First-principles data

Task: estimate the LDA result for LaMn2GeSi (space group I4mm).
Answer: net spin moment 0.6 μ_B/atom

Q: What does HSE12 give for 1T-VS₂ (under +2.25% shear between [112̄0] and [0001])?
A: The net spin moment is 0.3 μ_B/atom.